Calculated properties

Q: What does rev-vdW-DF2 give for Ni(tmeda)Cl adsorbed on Al-terminated Ni2Al3(10-11) (tmeda: tetramethylethylenediamine) (remark: this method missed its lab check)?
A: The formation energy referenced to solid Ni and gas-phase CH₄, NH₃, HCl and H₂ is 1.64 eV.